Calculated properties

[TASK] Ga vacancy (V_Ga) near the heterojunction of pseudomorphic Al0.5Ga0.5N with GaN(0001), 3.5 Å into the Al0.5Ga0.5N from interface 2, the N face, (000-1), of GaN against Al0.5Ga0.5N, at a site bonded to 4 N (remark: one site in one model; the same calculation in HSE06 missed its lab check): Et − Ev (0/-1), GaN = 0.67 eV, Et − Ev (-1/-2), GaN = 1.14 eV, Et − Ev (-2/-3), GaN = 1.49 eV
[r2SCAN + T-matrix and Boltzmann transport] β-gallium oxide [C2/m], Gd_{Ga}, octahedral Ga site, neutral, 1e20 defects/cm³, averaged over directions (remark: this method missed its lab check; probably a little high, from the phonon mesh): suppression of the phonon thermal conductivity at 300 K = 28 %, increase in thermal resistivity at 300 K = 21 m K/kW
[G0W0@ωB97X-D3(BJ)//ωB97X-D3(BJ)] gaseous GeF4(NH3), name: amminetetrafluorogermanium (remark: not checked against measurements): BE of occupied level 8 (levels counted from the highest, degeneracies grouped) = 20.1 eV, BE of occupied level 9 (levels counted from the highest, degeneracies grouped) = 30.5 eV, BE of occupied level 10 (levels counted from the highest, degeneracies grouped) = 36.1 eV, BE of occupied level 11 (levels counted from the highest, degeneracies grouped) = 36.9 eV
[RPBE//rev-vdW-DF2] adsorbed Cl atom on the Al-terminated Al3Ti(110) surface precovered with 5.7 Al(CH3)/nm², 1.4 nm² cell (remark: the same calculation in rev-vdW-DF2 missed its lab check on clean surfaces; an adsorbed state may be short-lived; the layer has a lower arrangement that the search missed; the search may have missed a lower arrangement of the layer): binding energy to the surface (negative if bound) = -3.22 eV, ΔE_ads relative to the clean surface (positive = weaker adsorption) = 0.12 eV
[rev-vdW-DF2 on r2SCAN+rVV10 geometries] a-Si:H with 10 at.% H (H12Si108 model), reaction Si-Si + CH3OH → Si-OCH3 + H-Si of one molecule with one Si-Si bond, at one 2.45 Å bond picked for a low transition state, with the attacked Si bonded to 1 H and 3 Si, and the leaving Si to 4 Si at angles of 109°, 119° and 122° to the bond (remark: the same calculation in r2SCAN+rVV10 missed its lab check on reaction energies; a learned potential made the glass; some cells of the glass have a lower form; includes a settling of the glass itself): reaction energy relative to the gas-phase molecule and the pristine glass (negative = exothermic) = -1.76 eV
[r2SCAN+rVV10] bare Ta(110) surface, band of the bend of CH bonded to two C and Ru (the 2nd highest in wavenumber of 6 such; one mode per cell) at the reacting site after the step RuCp2 → Ru(C5H5)* + C5H5*, 1.2 nm² cell (remark: not checked against measurements; the product may have lower forms): infrared intensity per cell for polarization perpendicular to the surface = 0.0 km/mol
[DD-PBE0 on HSE06 geometries] diamond cubic silicon, (S_{Si} + Au_{Si}) complex, charge 0, spin 1/2, about Cs symmetry, nucleus: Si with 4 Si at 2.36 to 2.37 Å, 5.91 Å from the atom with the most spin, mean of 2 alike: atomic spin population (Voronoi partitioning) = 0.036 electrons
[r2SCAN+rVV10] (0001)-oriented wurtzite Al0.67Sc0.33N sandwiched between bottom W(110) and top Al(111) in short circuit, 8 cation planes thick, ordered alloy with zigzag chains of the rarer cation, bcc W and fcc Al strained to fit the film, abrupt single-domain model, polarized away from the top interface, at the interface that the polarization points away from (remark: not checked against measurements; an electrode reconstructed): areal density of N(film)–Al(electrode) contacts = 10.9 per nm², closest N(film)···Al(electrode) contact = 1.92 Å, average N(film)–Al(electrode) contact distance = 1.94 Å, areal density of Sc(film)–Al(electrode) contacts = 14.5 per nm², closest Sc(film)···Al(electrode) contact = 2.94 Å, average Sc(film)–Al(electrode) contact distance = 3.25 Å
[r2SCAN ΔSCF] amorphous InZnO_x (In/Zn = 1/2), Zn atom (neighbours O at 2.03, 2.06, 2.11 and 2.28 Å; H at 1.65 Å; nearest metal Zn at 2.80 Å; 1.65 Å from the defect) at an O vacancy holding one H (charge -1; as H on metal; the missing O was bonded to 4 Zn; nearest metals Zn at 1.7 Å, Zn at 1.8 Å, Zn at 2.3 Å, Zn at 3.2 Å and Zn at 3.4 Å) (remark: not checked against measurements; a learned potential made the glass; it may ionize in a larger cell; metals trap two of the electrons, and in HSE06 such forms are almost never as stable as charge +1; includes a lasting rearrangement of the glass; without the cell's charged background, about 0.2 eV higher per unit of positive charge): Zn 2p core-level shift (CLS) from the mean Zn binding energy in the pristine film = 0.32 eV
[r2SCAN+rVV10] polar orthorhombic (Pca21) HfO2 with Sc on 6.25% of the cation sites and compensating vacancies on 1.56% of the O sites, (111) film at +3% biaxial strain, one quasi-random Hf30Sc2O63 cell, uniform polarization reversal through the tetragonal structure (remark: the tetragonal structure is distorted): mean displacement of the anion sublattice relative to the cation sublattice = 0.460 Å, anion effective charge Z_eff averaged over its displacement = -1.92 e
[r²SCAN] monolayer SnSiSSe adopting the SnS structure, with Si and S located above Sn and Se, in a form with no polar shift, on its own relaxed lattice (remark: not checked against measurements; the gap closes away from the polar form, so it's sensitive to the k-mesh): energy relative to the polar phase = 499.69 meV per 4-atom cell
[HSE06-D3(BJ)//r2SCAN+rVV10 with a ωB97M-V cluster correction] α-cristobalite SiO2(101) with 2.4 OTMS and 2.4 OH per nm², reaction O-H* + InMe3 → O-InMe2* + CH4 (first ligand exchange), 1.63 nm² cell (remark: not checked against measurements): adsorption energy prior to reaction (negative values indicate binding) = -0.74 eV, reaction energy after byproduct desorption, relative to the separated reactants = -1.16 eV, reaction energy ΔE from non-interacting reactants to adsorbed products, desorption not included = -1.39 eV, desorption energy of the gas-phase product = 0.23 eV
[DD-PBE0 on HSE06 geometries] rutile tin dioxide, Ca_{Sn}, charge 0, spin 1, about C2v symmetry, nucleus: Sn with 6 O at 2.04 to 2.07 Å, 4.73 Å from the atom with the most spin, mean of 4 alike: atomic spin population (Voronoi partitioning) = 0.000 electrons
[B2GP-PLYP-D3(BJ)//ωB97X-D3(BJ)] gas-phase electron-impact dissociative ionization Mn(SiH3)(CO)5 + e⁻ → SiH3⁺ + Mn(CO)5 + 2e⁻ (remark: not checked against measurements): Eth (thermochemical, 0 K) = 10.66 eV
[r²SCAN] aluminum arsenide (AlAs) [F-43m], B_Al at the Al core of the perfect 60° dislocation, Burgers vector 1/2⟨110⟩, line along ⟨110⟩, glide plane (111), core structure: glide set, with a 5/7 ring and a single period, one defect per 16.1 Å of line (remark: this method missed its lab check in Si): Eb to the dislocation (q = 0, Eb > 0 attractive) = 1.04 eV
[r²SCAN] monoclinic HfO2 [P21/c], C on O's site next to Nb on Hf's site, charge -1, on the O site with 4 Hf at 2.14 to 2.25 Å: O Bader charge averaged over 2 atoms of the type with the lower signed value among 2 types 2.3 Å from the defect center = -1.33 e, Bader charge of one O atom 2.3 Å from the defect center (higher value of the 2 types at that distance) = -1.26 e, net atomic charge from Bader analysis for one O atom 2.6 Å from the center of the defect = -1.27 e, net atomic charge from Bader analysis for one Hf atom 2.6 Å from the center of the defect = 2.54 e, net atomic charge from Bader analysis for one Hf atom 2.7 Å from the center of the defect = 2.56 e, net atomic charge from Bader analysis for one O atom 2.8 Å from the center of the defect = -1.33 e
[PBE0-D3(BJ)//ωB97X-D3(BJ)] gas-phase oxidative addition WCp2 + H2S → WHCp2(SH) (remark: the same calculation in ωB97M-V missed its lab check on transition metals' reaction enthalpies; strong spin-orbit coupling is left out): heat of reaction ΔH at 298 K = -195.8 kJ mol⁻¹
[r2SCAN+rVV10//rev-vdW-DF2] the reaction Al(CH3CH(CH2)CH3)2* + NiCl2* → Al(CH3CH(CH2)CH3)2Cl* + NiCl* on Al-terminated Ni2Al3(10-11) (remark: this method puts whole depositions too far uphill): reaction energy with each species adsorbed separately = 0.11 eV
[RPBE//rev-vdW-DF2] the reaction Ni(EtCp)2* → Ni(EtCp)* + (EtCp)* on Al/Ni-terminated NiAl(110) precovered with 2.4 (EtCp) per nm², 1.64 nm² cell (remark: the layer rearranges into a higher form than its reference, and a lower one may exist; the search may have missed a lower arrangement of the layer; DFT didn't follow the whole path; the saddle is mainly another motion than the bond's breaking): ETS relative to the gas-phase reactant = 4.63 eV
[r2SCAN + T-matrix and Boltzmann transport] wurtzite zinc oxide, Cu_{Zn}, charge +1, 2 unpaired electrons, no free-carrier scattering, 1e20 defects/cm³, averaged over directions (remark: this method missed its lab check on dopants that give free carriers; the defect's scattering is probably a little low; leaves out scattering by the defect's spin or reorientation; the change in the bonds probably reaches beyond the atoms calculated; sensitive to a small gap between the defect's levels): phonon thermal conductivity at 300 K with mean free paths limited to 20 nm by boundary scattering = 10.0 W m-1 K-1, phonon thermal conductivity at 300 K with mean free paths limited to 100 nm by boundary scattering = 18.9 W m-1 K-1, phonon thermal conductivity at 300 K with mean free paths limited to 1000 nm by boundary scattering = 29.6 W m-1 K-1
[DD-PBE0 on HSE06 geometries] rutile titanium dioxide [P4_2/mnm], Os_{Ti}, charge +3, spin 1/2, about D2h symmetry, nucleus: Os with 6 O at 1.84 to 1.88 Å, part of the defect and with the most spin: atomic spin population (Voronoi partitioning) = 0.647 electrons
[HSE06] wurtzite aluminum nitride [P6_3mc], (Li_{Al} + Li_{Al}) complex, in its lowest form at each charge (remark: the spin is unsure; not checked against measurements): minimum eigenvalue of the elastic dipole tensor P(q = -1), electron chemical potential at the VBM (positive for a defect that expands the host) = 5.6 eV, intermediate principal double-force moment of the defect (elastic dipole, positive = expansive), charge -1, Fermi level at the top of the valence band = 7.6 eV, most positive principal value of the elastic dipole tensor for charge state -1, Fermi level pinned at the VBM (positive for an expansive defect) = 23.3 eV
[PBEsol ΔSCF on r2SCAN+rVV10 geometries] hydroxyl-covered monoclinic ZrO2(-111) with a bridging OH density of 4.5 × 10¹⁴ cm⁻², C atom (bonded to 3 H and C) of intact adsorbed BuSH, coverage 0.75 per nm² (remark: not checked against measurements; at best metastable, as a reacted form is lower; a bond of the surface opens): core-level C 1s binding-energy shift (relative to C bonded to 3 H and C in gaseous BuSH) = -1.18 eV
[rev-vdW-DF2] OH-terminated amorphous InGaZnO4 (6.9 OH nm⁻²), band of the O-H stretch of OH bonded to two Zn (one mode per cell) at the reacting site after the step O-H* + O-SiH2(NHtBu)* → (O)2SiH2* + tBuNH2 (earlier: SiH2(NHtBu)2 binds at O-H and loses NHtBu as tBuNH2), 1.2 nm² cell (remark: such values missed their lab check in r2SCAN+rVV10; one small patch, and a learned potential made the glass; the product may have lower forms): ω_harm = 3638 cm^-1